Q: What does LDA give for cubic Ta-W-Mo-Ni compound TaWMoNi (space group #216)?
A: The calculated band gap is 0.0 eV.

Q: What does MACE-MPA-0 (machine-learned potential) give for LiCuVO4 (space group Imma) (-4.5% biaxial strain in the (010) plane)?
A: The energy relative to the unstrained cell is 20.48 meV/atom and the mean in-plane stress, positive in tension is -7.171 GPa.

Task: estimate the PET-OMAD-S (machine-learned potential) result for tetragonal yttrium aluminum gallium nitride YAlGa₂N₄ (space group #82) (uniaxial strain ∥ [001]: +1.6%).
Answer: volume 13 Å³ per atom

Q: What does LDA give for rhombohedral GaBSb₂ (space group #160)?
A: The energy of formation is 0.3 eV per atom.

Q: What does PBE give for SiGeO4 (space group P21) (+1.5% biaxial strain in the (001) plane)?
A: The mean electron mass is 0.56 electron masses.

Q: What does LDA give for hexagonal cobalt silicide Co₇Si₄ (space group #187) (FM)?
A: The spin polarisation near the Fermi level is -12.13 % and the largest spin moment on one atom is 0.494 μB.

Q: What does PBE give for monoclinic Cu₂Al₂SbPCl₂ (space group #5) (ε_biax = +0.8% in the (100) plane)?
A: The volume is 26 Å³ per atom.

Q: What does PBE give for a two-dimensional crystal of titanium vanadium oxide TiVO₄ (uniaxial ΔL/L_0 = -1.5% along the in-plane direction orthogonal to a shortest lattice vector)?
A: The net moment is 0.2 μB per atom.